{"formula": "4H-SiC", "sg": "P63mc", "case": "As_{Si}-Cl_{C} complex, 4H polytype, charge -1, spin 1/2, on the hexagonal site of C and the hexagonal site of Si, about C1 symmetry, nucleus: Cl with 2 Si at 2.12 to 2.40 Å, part of the defect, 2.4 Å from the atom with the most spin", "xc": "PBEsol on HSE06 geometries", "remark": "the isotropic part lacks core polarization; in a test radical the isotropic part was over 25% off the all-electron value", "Fermi contact term for ³⁵Cl [MHz]": 11.1, "anisotropic HFCC b for ³⁵Cl (A∥ = a_iso + 2b) [MHz]": 2.58}
{"formula": "monoclinic ZrO2", "case": "C_{O}-Cl_{O} complex, charge 0, spin 1/2, on the O site with 4 Zr at a mean 2.21 Å and the O site with 3 Zr at a mean 2.09 Å, about C1 symmetry, nucleus: Cl with 3 Zr at 2.43 to 2.58 Å, 1 C at 2.49 Å and 3 O at 2.67 to 2.78 Å, part of the defect, 2.49 Å from the atom with the most spin", "xc": "r2SCAN on HSE06 geometries", "remark": "this charge is never the stable one; the isotropic part lacks core polarization; in a test radical the isotropic part was over 25% off the all-electron value", "Fermi contact term for ³⁵Cl [MHz]": 71.3, "anisotropic HFCC b for ³⁵Cl (A∥ = a_iso + 2b) [MHz]": 15.3}